{"compound": "monoclinic CdKLiSe2", "space_group": "#12", "method": "r2SCAN+rVV10", "E_f [eV atom⁻¹]": -1.16}
{"compound": "rhombohedral Cu5Ge", "space_group": "#155", "method": "HSE06", "E_f [eV atom⁻¹]": -0.03}
{"compound": "hexagonal Cr6Ge6Zr", "space_group": "#191", "method": "SCAN", "remark": "doubtful: it includes the strain energy of another functional's geometry", "E_f [eV atom⁻¹]": -0.23}
{"compound": "trigonal Al4CoNi4Ru2", "space_group": "#156", "method": "PET-OMat-S (machine-learned potential)", "E_f [eV atom⁻¹]": -0.30}
{"compound": "cubic Al6Ba4O12Te", "space_group": "#217", "method": "rMS-RPBEl", "remark": "doubtful: it includes the strain energy of another functional's geometry", "E_f [eV atom⁻¹]": -2.89}
{"compound": "cubic Cs2F6NaZn", "space_group": "#225", "method": "WC", "E_f [eV atom⁻¹]": -2.53}
{"compound": "cubic MoPd", "space_group": "#221", "method": "RPA@r2SCAN", "E_f [eV atom⁻¹]": 0.43}
{"compound": "monoclinic Ag2CdSe3SiTe", "space_group": "#8", "method": "HSE06", "E_f [eV atom⁻¹]": -0.42}
{"compound": "orthorhombic AgGaPd4", "space_group": "#65", "method": "r2SCAN", "E_f [eV atom⁻¹]": -0.30}
{"compound": "NaZn2AlSe4", "space_group": "I-42m", "method": "vdW-DF", "E_f [eV atom⁻¹]": -0.98}
{"compound": "orthorhombic Ga2Ni3Zn3", "space_group": "#47", "method": "PBEsol", "E_f [eV atom⁻¹]": -0.25}
{"compound": "tetragonal Cd2Co2HfIr2Zr", "space_group": "#115", "method": "LDA", "remark": "doubtful: it includes the strain energy of another functional's geometry", "E_f [eV atom⁻¹]": -0.34}
{"compound": "tetragonal At6Cs2Te", "space_group": "#139", "method": "PBEsol", "E_f [eV atom⁻¹]": -0.88}
{"compound": "AgIn6Bi", "space_group": "P4/mmm", "method": "BLYP", "remark": "doubtful: it includes the strain energy of another functional's geometry", "E_f [eV atom⁻¹]": 0.11}
{"compound": "orthorhombic Ge4HfPt4Zr2", "space_group": "#71", "method": "PET-OMat-S (machine-learned potential)", "E_f [eV atom⁻¹]": -0.76}
{"compound": "tetragonal Ag6AlIn", "space_group": "#123", "method": "PBEsol", "E_f [eV atom⁻¹]": -0.07}
{"compound": "orthorhombic CrCu2Se4", "space_group": "#39", "method": "SevenNet-0 (machine-learned potential)", "remark": "doubtful: it includes the strain energy of another functional's geometry", "E_f [eV atom⁻¹]": -0.16}
{"compound": "RaIrPdSe6", "space_group": "P-6m2", "method": "rMS-RPBEl", "remark": "doubtful: the cell's symmetry or starting geometry may have kept it from a lower structure", "E_f [eV atom⁻¹]": -0.35}
{"compound": "orthorhombic CaIrLaNi", "space_group": "#38", "method": "vdW-DF-cx", "E_f [eV atom⁻¹]": -0.37}
{"compound": "hexagonal CuPt5", "space_group": "#189", "method": "LDA", "remark": "doubtful: it includes the strain energy of another functional's geometry", "E_f [eV atom⁻¹]": 0.02}
{"compound": "tetragonal Ba2KP2Rb", "space_group": "#115", "method": "PET-OMat-S (machine-learned potential)", "E_f [eV atom⁻¹]": -0.64}
{"compound": "orthorhombic P4Pr5S", "space_group": "#71", "method": "PET-OMat-S (machine-learned potential)", "E_f [eV atom⁻¹]": -1.69}
{"compound": "CsScHgF6", "space_group": "P312", "method": "LDA", "E_f [eV atom⁻¹]": -3.31}
{"compound": "tetragonal Al2Fe3Ti", "space_group": "#123", "method": "PBEsol", "E_f [eV atom⁻¹]": -0.42}
{"compound": "Hf4InC2As", "space_group": "P-6m2", "method": "rSCAN", "remark": "doubtful: it includes the strain energy of another functional's geometry", "E_f [eV atom⁻¹]": -1.01}
{"compound": "tetragonal Ba7Bi3N2", "space_group": "#139", "method": "optB88-vdW", "remark": "doubtful: it includes the strain energy of another functional's geometry", "E_f [eV atom⁻¹]": -1.10}
{"compound": "trigonal Pt2S4Se2Zr", "space_group": "#156", "method": "r2SCAN+rVV10", "E_f [eV atom⁻¹]": -0.89}
{"compound": "orthorhombic MoPd5", "space_group": "#65", "method": "HSE06", "E_f [eV atom⁻¹]": -0.10}
{"compound": "orthorhombic AgCl5Mg2", "space_group": "#63", "method": "vdW-DF2", "E_f [eV atom⁻¹]": -1.77}
{"compound": "rhombohedral GaPd6", "space_group": "#148", "method": "HSE06", "E_f [eV atom⁻¹]": -0.32}
{"compound": "Rb2AgNiF6", "space_group": "Fm-3m", "method": "PBEsol", "E_f [eV atom⁻¹]": -2.05}
{"compound": "orthorhombic CLu3P", "space_group": "#63", "method": "r2SCAN-L", "remark": "doubtful: it includes the strain energy of another functional's geometry", "E_f [eV atom⁻¹]": -0.92}